DFT results

ordered Sn0.5Ge0.25Si0.25 (P21/m, monoclinic) was studied in PBEsol, where its modulus of rigidity (Hill average) equals 32.38 GPa, its isotropic Young's modulus in the Voigt–Reuss–Hill (VRH) scheme equals 81.37 GPa, its Poisson's ratio from the Hill-averaged bulk and shear moduli equals 0.257, its Vickers hardness H_V from an empirical formula equals 4.889 GPa, its speed of sound (longitudinal, polycrystalline) equals 4.411 km/s and its aggregate shear-wave velocity V_S equals 2.524 km/s.
Cs2SnHg2Te4 (C2/m) was studied in SevenNet-0 (machine-learned potential), where its modulus of rigidity (Hill average) equals 6.37 GPa, its isotropic Young's modulus in the Voigt–Reuss–Hill (VRH) scheme equals 16.76 GPa, its Poisson's ratio from the Hill-averaged bulk and shear moduli equals 0.315, its speed of sound (longitudinal, polycrystalline) equals 1.978 km/s, its aggregate shear-wave velocity V_S equals 1.029 km/s and its θ_D^el equals 100.5 K.